reaction Ru(dmbd)(CO)3* → Ru(CO)3* + dmbd* on Ru(0001) precovered with 10.1 H per nm², 1.59 nm² cell, dmbd: 2,3-dimethylbutadiene | harmonic transition-state theory on r2SCAN+rVV10//rev-vdW-DF2 (remark: the same calculation in rev-vdW-DF2 missed its lab check on clean surfaces' barriers; a ligand is bound by another atom than usual; the search may have missed a lower arrangement of the layer; a lower path may have been missed; only an estimate, as no saddle converged; may be too fast, as any rise to the separated fragments isn't counted) | log10 of the forward rate constant in s⁻¹ (200 °C): 3.5 | log10 of the forward rate constant in s⁻¹ (300 °C): 5.5 | log10 of the forward rate constant in s⁻¹ (400 °C): 6.8
CHCCCHCO(ads) → CHCCCH(ads) + CO(ads) on Ir(100) | harmonic transition-state theory on rev-vdW-DF2 (remark: this method missed its lab check on barriers) | log10 of the forward rate constant in s⁻¹ (200 °C): 9.8 | log10 of the forward rate constant in s⁻¹ (300 °C): 10.4 | log10 of the forward rate constant in s⁻¹ (400 °C): 10.8 | log10 of the backward rate constant in s⁻¹ (300 °C, per site at unit coverages): -1.4
cyclo[CCCH2CHCCHCHCH]* + O* → cyclo[CCCHCHCCHCHCH]* + OH* on Rh(100) | harmonic transition-state theory on rev-vdW-DF2 (remark: this method missed its lab check on barriers) | log10 of the forward rate constant in s⁻¹ (200 °C, per site at unit coverages): 2.0 | log10 of the forward rate constant in s⁻¹ (300 °C, per site at unit coverages): 3.8 | log10 of the forward rate constant in s⁻¹ (400 °C, per site at unit coverages): 5.1 | log10 of the backward rate constant in s⁻¹ (300 °C, per site at unit coverages): 4.6
the reaction MoCl5* → MoCl4* + Cl* on Mo(321) precovered with 5.4 Si per nm², 1.11 nm² cell | harmonic transition-state theory on RPBE//rev-vdW-DF2 (remark: an adsorbed state may be short-lived; it may split as it lands; may be too fast, as any rise to the separated fragments isn't counted) | log10 of the forward rate constant in s⁻¹ (200 °C): 11.7 | log10 of the forward rate constant in s⁻¹ (300 °C): 11.8 | log10 of the forward rate constant in s⁻¹ (400 °C): 11.9